DFT results

We ran OFR2 on the Sn_Co defect in full-Heusler Co2FeGe (1 in 16) (remark: doubtful: it includes the strain energy of another functional's geometry) and found that its substitution energy E_sub is 4.09 eV. We ran vdW-DF2 on the V_Br^0 defect (site 1 of 3) in ZrIBr2 [Amm2] (32-atom cell, from the pure elements) (remark: doubtful: it includes the strain energy of another functional's geometry) and found that its E_form is 3.56 eV. When In5Sr [F-43m] is calculated with r2SCAN+rVV10, the mean density of states in a window of roughly ±0.4 eV centred on E_F is 0.517 states/eV per atom. When a neutral Pb-on-Te antisite (site 1 of 2) in Pb3CdSeTe3 [Pmmm] (32-atom cell) is calculated with r2SCAN+rVV10 (remark: doubtful: the moment doesn't fit the electron count, so bands are partly filled on this k-mesh), the net spin magnetisation per cell is 0.990 μB and the largest local spin magnetic moment μ_spin is 0.190 μB. We ran DFT-PBEsol on Ta3WC2N2 [Pmm2] and found that its mean density of states in a window of roughly ±0.4 eV centred on E_F is 0.387 states/eV per atom. We ran LAK on Cd3BeTe4 [P-43m] and found that its theoretical E_gap is 1.60 eV. We ran DFT-r2SCAN on the (110) surface of Co3Cu [P4/mmm] (8.7 Å film) and found that its net magnetic moment μ is 1.38 μB/atom. When the V_Zn^0 defect (site 2 of 2) in Zn2SnMgO4 [Cm] (32-atom cell, from the pure elements) is calculated with PET-OMat-S+D3(BJ) (machine-learned potential), the E_form is 1.04 eV. When the (100) surface of Cu2GeS2Te [Imm2] (7.8 Å film) is calculated with HSEsol, the ionization potential (IP) is 5.65 eV. When the (0001) surface of Ba4Zn2In [R-3m] (9.3 Å film) is calculated with HISS, the theoretical E_gap is 0.00 eV. We ran DFT-HSE06 on the Se_S^0 defect (site 1 of 2) in AgY4SeS2 [P2/m] (32-atom cell) and found that its mean density of states in a window of roughly ±0.4 eV centred on E_F is 0.449 states/eV per atom. We ran DFT-HSE06 on ordered ZnS0.75Te0.25 [R3m] and found that its theoretical maximum gap around the Fermi energy is 1.206 eV and its theoretical energy separation between the highest filled and lowest empty states is 1.206 eV. We ran DFT-HSE06 on Zr5FeSb3 [P63/mcm] and found that its mean density of states in a window of roughly ±0.4 eV centred on E_F is 0.486 states/eV per atom, its spin polarisation in the vicinity of the Fermi level is 10.03 % and its largest local spin magnetic moment μ_spin is 2.502 μB. We ran DFT-PBEsol on the Co_In defect in silver indium selenide [R-3m] (1 in 7) and found that its mean density of states in a window of roughly ±0.4 eV centred on E_F is 0.274 states/eV per atom. We ran DFT-HSE06 on the Pd_Ni defect in AuNi4Hf [F-43m] (1 in 16) and found that its substitution energy E_sub is -0.17 eV. When Hf5C4N(100) [C2/m] (4.7 Å film) is calculated with r2SCAN+D3(BJ), the mean density of states in a window of roughly ±0.2 eV centred on E_F is 0.830 states/eV per atom.